Calculated properties

Task: estimate the r²SCAN+rVV10 result for a neutral Coᵢ center in tetragonal HfCoAl₂ (P4/mmm, No. 123) (32-atom simulation cell).
Answer: electronic DOS in a window of about ±0.4 eV centered on the Fermi energy 0.459 states/eV per atom, spin polarisation in the vicinity of the Fermi level -12.00 % and max. atomic spin moment m_s 1.172 μB

Q: What does DFT (r2SCAN) give for O substituting for N (site 3 of 3) in Ti4CrN5 (R-3m) (20% O)?
A: The electronic DOS in a window of about ±0.4 eV centered on the Fermi energy is 0.368 states/eV per atom, the spin polarisation in the vicinity of the Fermi level is 0.56 %, the net spin magnetic moment per cell is 2.963 μB and the max. atomic spin moment m_s is 2.499 μB.